Computed values

[PBE+D3(BJ)] ordered Sn1.5Ge0.5C in I-4m2: volume per atom = 20 Å3/atom
[rigid-ion Morse (force field)] ordered Mg0.375Zn0.625O in Pm: volume per atom = 12 Å3/atom
[PET-OMat-S (machine-learned potential)] HgZnTe2 in R-3m: volume per atom = 27 Å3/atom
[vdW-DF-cx] AuAg3Sn4 in Pmma: volume per atom = 23 Å3/atom
[DFT-PBE] ordered Zr0.5Ti0.5O2 in I41/amd, +1% biaxial strain in the (100) plane: volume per atom = 13 Å3/atom
[PBE+D3(BJ)] Tl3Ga3Se5Te in Cm: volume per atom = 28 Å3/atom
[DFT-r2SCAN] ordered Sr0.5Ca0.5O in R-3m, at 2 GPa: volume per atom = 15 Å3/atom
[EAM (force field)] Zr3Co8Al in R3m: volume per atom = 14 Å3/atom
[DFT-PBEsol] SrTiI2 in P-3m1: volume per atom = 28 Å3/atom
[PBE+U] Au2CoSiO4 in Pc: volume per atom = 15 Å3/atom
[rigid-ion Morse (force field)] Mg4ZnO5 in R-3m, -1.5% uniaxial strain along [0001]: volume per atom = 9 Å3/atom
[PET-MAD-S 1.6 (machine-learned potential)] ordered Cd0.5Zn0.5O in P-4m2, -2.4% biaxial strain in the (001) plane: volume per atom = 14 Å3/atom